DFT results

The reaction Zr(NMe2)4 → C8H23N4Zr* + H* (by C-H scission; Zr(NMe2)4 = tetrakis(dimethylamido)zirconium) at a full inhibitor layer of (dimethylamino)trimethylsilane (bound by SiMe3(NMe2) → SiC5H14N* + ½ H2; 2.0 per nm²) on clean tungsten (110) surface (1.48 nm² supercell) was studied in r2SCAN+rVV10 (remark: not checked against measurements; an unconfirmed saddle; the inhibitors move aside, over an unknown barrier), where its transition-state energy (relative to the separated reactants) equals 0.13 eV, its activation barrier (from the adsorbed state) equals 0.83 eV and its shift of the transition-state energy by the inhibitor (inhibited less uninhibited surface, each at its best site) equals 3.91 eV. Within ωB97M-V//ωB97X-D3(BJ), the gas-phase dissociation MoCp(CO)2⁺ → MoCp(CO) + CO⁺ (remark: not checked against measurements; a ground state's spin is unsure) is found to have a dissociation energy at 0 K of 9.37 eV. Within harmonic transition-state theory on r2SCAN+rVV10//rev-vdW-DF2, the reaction COOH* → CO* + OH* on Al-terminated Al3Ti(110) (remark: the same calculation in rev-vdW-DF2 missed its lab check on barriers) is found to have a log10 of the forward rate constant in s⁻¹ (200 °C) of 9.5, a log10 of the forward rate constant in s⁻¹ (300 °C) of 10.1, a log10 of the forward rate constant in s⁻¹ (400 °C) of 10.5 and a log10 of the backward rate constant in s⁻¹ (300 °C, per site at unit coverages) of -1.9. Within HSE, Zr on Hf's site in HfSiO4 (I41/amd) (remark: this charge state isn't settled) is found to have a distance from the Zr atom to its nearest neighbour, O (charge 0) of 2.12 Å, a displacement of the Zr atom from the lattice site (charge 0) of 0.00 Å, a distance from the Zr atom to its nearest neighbour, O (charge -1) of 2.19 Å and a displacement of the Zr atom from the lattice site (charge -1) of 0.00 Å. Within r2SCAN+rVV10, NF₃ on α-cristobalite SiO₂(101) with 4.9 Si-CH₃/nm² (undissociated, 0.61 molecules/nm²) (remark: not checked against measurements; at best metastable, as a reacted form is lower in r2SCAN+rVV10) is found to have an adsorption energy (negative if bound) of -0.20 eV. CH₃CH₂CH₂CH_ads on iridium (111) was studied in r2SCAN+rVV10//rev-vdW-DF2 (remark: the same calculation in rev-vdW-DF2 missed its lab check), where its formation energy (against CH4(g) and H2(g)) equals 2.27 eV. Within r2SCAN+rVV10, the reaction SnH3* → SnH* + H2(g) (elimination from an adsorbed fragment; the group's H leaves with one of its own H atoms) at two bonded surface atoms (Si-SnH3 and Si-H) on otherwise H-passivated Si(110) surface (1.25 nm² surface cell) (remark: not checked against measurements; a higher saddle may lie on the way; the surface rearranged as it relaxed) is found to have an activation barrier of 1.36 eV and a reverse barrier (from the adsorbed products) of 0.88 eV. A Cl atom (bonded to Si, and to Al of the surface) of intact adsorbed SiH2Cl2 on a-Al₂O₃ (7.2 F/nm²) (θ = 0.90 nm⁻²) was studied in r2SCAN ΔSCF on r2SCAN+rVV10 geometries (remark: its lab check passed, but had no case like this; one small patch, and a learned potential made the glass; the surface is metastable, as it has a lower form), where its core-level Cl 2p3/2 binding energy (from the vacuum level of the adsorbate-free surface, calibrated to one measured line) equals 206.86 eV. Within transition-state theory on ωB97M(2)//PBE0-D3(BJ), the gas-phase reaction Rh(C5Me5)(chd) + NH3 → Rh(NH2)(chd) + C5Me5H (chd: 1,3-cyclohexadiene) (remark: not checked against measurements; the saddle lies below the separated products; the barrier from the reactants' complex may be much higher) is found to have a log10 of the rate per molecule in s⁻¹ under 100 Pa of the co-reactant (200 °C) of -20.2, a log10 of the rate per molecule in s⁻¹ under 100 Pa of the co-reactant (300 °C) of -16.3 and a log10 of the rate per molecule in s⁻¹ under 100 Pa of the co-reactant (400 °C) of -13.6. adsorbed Mo(C₆H₆)₂ on 4H-SiC(0001):OH with every surface Si site bearing one OH (undissociated, 1.02 molecules/nm²) was studied in HSE06-D3//r2SCAN+rVV10 (remark: not checked against measurements; the gap nearly closes, so it's sensitive to the cell and method; an idealized termination), where its adsorption energy (negative if bound) equals -0.61 eV. Within B3LYP-D4/C-PCM with no outer waters, the aqueous [InCl(OH)(H₂O)₄]⁺ ion (octahedral, spin multiplicity 1) is found to have a bond length from In to Cl of 2.417 Å, a bond length from In to hydroxide of 2.055 Å, a shortest bond length from In to water of 2.286 Å and a longest bond length from In to water of 2.303 Å. The band of the antisymmetric Hf-F stretch of F bonded to two Hf (mixed with the skeletal bend at Hf bonded to five F and O; one mode per cell) on a-HfO₂ (6.7 F/nm²) (cell area 1.2 nm²) was studied in rev-vdW-DF2 (remark: not checked against measurements; one small patch, and a learned potential made the glass), where its infrared intensity (per cell, field normal to the surface) equals 3.4 km/mol.